* TiP2S6 (space group #43), conduction electrons: r2SCAN + SOC (remark: The undoped crystal's own electrons and holes change the coefficient by 10 μV/K or more up to 10¹⁸ per cm³ at 900 K, and the second set's often at heavier doping and lower temperature too. Those values hang on the gap, and on giving electrons and holes the same relaxation time. r2SCAN usually makes a gap too narrow. HSE06 gives these bands a gap of 2.37 eV) thermopower at 900 K for a doping level of 1e+18 cm⁻³ -777 μV K⁻¹, thermopower at 900 K for a doping level of 1e+19 cm⁻³ -592 μV K⁻¹, thermopower at 900 K for a doping level of 1e+20 cm⁻³ -394 μV K⁻¹, thermopower at 900 K for a doping level of 1e+21 cm⁻³ -193 μV K⁻¹
* BiAl2S4 (space group #126), 300 K: r²SCAN lattice thermal conductivity κ_L of an individual 100 nm crystallite along the a axis 2.0 W m⁻¹ K⁻¹, intragrain lattice thermal conductivity along b for a grain size of 100 nm 2.0 W m⁻¹ K⁻¹, lattice thermal conductivity along the c axis within a single 100 nm grain 5.3 W m⁻¹ K⁻¹
* Y2Ti2O5S2 (space group I4/mmm), at 600 K: r²SCAN lattice thermal conductivity along the a axis 4.6 W m⁻¹ K⁻¹, κ_L along b 4.6 W m⁻¹ K⁻¹, κ_L along c 2.1 W m⁻¹ K⁻¹
* Cs2HgO2 (space group #139), 300 K: r2SCAN+rVV10 lattice thermal conductivity κ_L of an individual 100 nm crystallite along the a axis 1.1 W m⁻¹ K⁻¹, intragrain lattice thermal conductivity along b for a grain size of 100 nm 1.1 W m⁻¹ K⁻¹, lattice thermal conductivity along the c axis within a single 100 nm grain 2.0 W m⁻¹ K⁻¹
* BaAgBiTe3 (space group #11): r2SCAN + SOC (remark: The undoped crystal's own electrons and holes change the coefficient by 10 μV/K or more up to 10¹⁸ per cm³ at 300 K, up to 10¹⁹ at 600 K and up to 10²⁰ at 900 K, and the second set's often at heavier doping and lower temperature too. Those values, of which some even have their sign reversed, hang on the gap, and on giving electrons and holes the same relaxation time. r2SCAN usually makes a gap too narrow. HSE06 gives these bands a gap of 0.54 eV) conductivity-to-relaxation-time ratio (undoped, most conductive direction, 300 K) 0.032 ×10¹⁸ per Ω m s, conductivity-to-relaxation-time ratio (undoped, most conductive direction, 600 K) 1.2 ×10¹⁸ per Ω m s, conductivity-to-relaxation-time ratio (undoped, most conductive direction, 900 K) 4.5 ×10¹⁸ per Ω m s, undoped σ/τ along the second-best conducting axis at 300 K 0.0076 ×10¹⁸ per Ω m s, undoped σ/τ along the second-best conducting axis at 600 K 0.28 ×10¹⁸ per Ω m s, undoped σ/τ along the second-best conducting axis at 900 K 0.96 ×10¹⁸ per Ω m s
* calcium zirconate (CaZrO3) (space group #148), 600 K: r²SCAN percentage ratio of third-order to harmonic forces under classical thermal sampling 20, percent of heat-carrying phonon scattering due to four-phonon processes 8, tunnelling contribution as a percentage of thermal conductivity 11
* lead diselenide (PbSe2) (space group #205), mobile holes (h⁺): HSE06 + SOC thermopower at 600 K for a doping level of 1e+18 cm⁻³ 341 μV K⁻¹, thermopower at 600 K for a doping level of 1e+19 cm⁻³ 240 μV K⁻¹, thermopower at 600 K for a doping level of 1e+20 cm⁻³ 97 μV K⁻¹
* BiScSe3 (space group #11), 300 K: r2SCAN+rVV10 median v_g of heat-carrying phonons along the κ_max direction 1.3 km/s, median relaxation time τ of the heat carriers in the direction of maximum thermal conductivity 10 ps